the reaction AlH2(Cp)* → AlH(Cp)* + H* on Al/Rh-terminated RhAl(110); rev-vdW-DF2 (remark: this method missed its lab check; an adsorbate's ring lies on the surface, and has nearly left its metal); energy barrier for the surface reaction from the adsorbed initial state 0.05 eV
gaseous Zr(OMe)4(SMe2)⁻, doublet, anion of: (dimethyl sulfide)tetramethoxozirconium; ωB97X-D3(BJ) (remark: more diffuse functions might bind the anion more; the ion is at best metastable); shortest centre–ligand Zr–O bond distance 2.008 Å; longest center-to-ligand Zr–O distance 2.039 Å; Zr–S distance 2.794 Å; smallest angle subtended at zirconium by two bonded oxygen atoms 92 °; maximum O–Zr–O valence angle 162 °; θ_min(O–Zr–S) 79 °
amorphous Ta2O5, reaction Ta-O + H2S → Ta-SH + H-O of one molecule with one Ta-O bond, at one 2.02 Å bond picked as typical, with the attacked Ta bonded to 6 O, and the leaving O to 2 Ta at an angle of 167° to the bond; PBE0-D3(BJ) on r²SCAN+rVV10 geometries (remark: barely checked against measurements; a learned potential made the glass; other bonds change too; probably about 0.2 eV too low, to judge by coupled cluster on molecules; the search is unsure in glasses with a metal; includes the molecule's move from another atom, where it may react more easily; the attacked bond doesn't fully break); ETS − E(lowest state of the molecule beside the bond) 1.63 eV
amorphous In-Ga-Zn oxide (In:Ga:Zn = 5:1:3), In atom (bonded to 6 O; 2.63 Å from the defect) at interstitial H (charge +1; as a hydroxyl; nearest metals In at 2.6 Å, In at 2.6 Å, In at 2.7 Å, In at 2.7 Å and In at 2.8 Å); r²SCAN (remark: such values missed their lab check, which had only other elements; a learned potential made the glass); indium-115 quadrupolar coupling C_Q -178 MHz; η (EFG) 0.75
magnesium and tin co-doped AlN, rocksalt phase, at 16.7% and 16.7% of the cation sites, respectively, stress-free, one quasi-random Al32Mg8Sn8N48 cell; HSE06 on r²SCAN+rVV10 geometries (remark: not checked against measurements); valence band offset relative to the wurtzite phase (anion-aligned) -0.11 eV; ΔCBM vs. wurtzite, anion alignment 1.31 eV
a-InGaZnO4 cooled at a rate of 3 × 10¹² K/s, O atom (bonded to 2 Ga and 2 Zn; to 1 Ga and 2 Zn without the defect; 2.81 Å from the defect) at an O vacancy holding two H (charge +2; as one H on metal and a hydroxyl; the missing O was bonded to 2 In and 2 Zn; nearest metals In at 2.1 Å, In at 2.1 Å, Zn at 2.2 Å, Zn at 2.5 Å and Ga at 3.4 Å); LAK on r²SCAN geometries (remark: such values missed their lab check; a learned potential made the glass); ¹⁷O NMR quadrupolar coupling parameter C_Q 1.66 MHz
conversion of adsorbed HCHO to adsorbed HCO plus adsorbed hydrogen on Ru(0001) covered beforehand by 1.3 DMBD per nm², 1.59 nm² cell, dmbd: 2,3-dimethylbutadiene; optB88-vdW//rev-vdW-DF2 (remark: not checked against measurements; an adsorbed state may be short-lived); ΔE_rxn (species adsorbed separately) -0.14 eV
gaseous InH3, name: indium trihydride; binary-encounter-Bethe (BEB) theory on G0W0 levels//ωB97X-D3(BJ) (remark: not checked against measurements); electron-impact ionization rate constant (Maxwellian EEDF, Te = 2 eV) 1.9e-16 m³/s; electron-impact ionization rate constant (Maxwellian EEDF, Te = 3 eV) 1.5e-15 m³/s; electron-impact ionization rate constant (Maxwellian EEDF, Te = 5 eV) 9.3e-15 m³/s; electron-impact ionization rate constant (Maxwellian EEDF, Te = 10 eV) 4.5e-14 m³/s
bare, unpassivated (-111) surface of the monoclinic polymorph of HfO2, N atom (bonded to 2 C and Zr; one of 2 alike) of intact adsorbed Zr(NMe2)4, coverage 0.76 per nm²; r²SCAN+rVV10; shortest N–C bond length 1.44 Å; distance from N to its farthest bonded C neighbor 1.45 Å; length of the N–Zr bond 2.09 Å; vertical position with respect to the top non-H surface atom prior to adsorption 2.7 Å
molybdenum monophosphide in P-6m2, hexagonal, vacancy-mediated migration of nickel, on Mo's site, paired with a vacancy of Mo, rich limits set by the pure elements or spontaneous vacancies, ignoring other compounds; PBEsol on r²SCAN geometries (remark: the same calculation in r2SCAN missed its lab check; diffusion in real samples may be far faster); Q with thermal equilibrium vacancies (Mo-rich limit) 6.14 eV; Q with thermal equilibrium vacancies (P-rich limit) 4.61 eV
wurtzite gallium(III) nitride in P6_3mc, hexagonal, fluorine substitutional on nitrogen paired with a phosphorus substitutional on nitrogen (F_N–P_N), charge +1, spin 1/2, about C1 symmetry, nucleus: Ga with 4 N at 1.93 to 1.95 Å, 5.17 Å from the atom with the most spin; r²SCAN on HSE06 geometries (remark: this charge is never the stable one; the sign means little, as η is near 1); CQ(⁶⁹Ga) -5.47 MHz
amorphous oxide of Ga and Zn in the atomic ratio 1:2, Zn atom (bonded to 4 O; 2.34 Å from the defect) at interstitial H (charge -1; as a hydroxyl; nearest metals Zn at 2.3 Å, Zn at 2.4 Å, Zn at 2.4 Å, Zn at 2.7 Å and Ga at 2.9 Å); r²SCAN (remark: not checked against measurements; a learned potential made the glass; it may ionize in a larger cell; metals trap two of the electrons, and in HSE06 such forms are almost never as stable as charge +1; includes a lasting rearrangement of the glass; without the cell's charged background, about 0.2 eV higher per unit of positive charge; with the core hole its sign may differ); initial-state zinc 1s core-electron binding energy minus its mean value in the film without defects 0.14 eV; initial-state zinc 1s core-electron binding energy minus that of the same atom without the defect 0.33 eV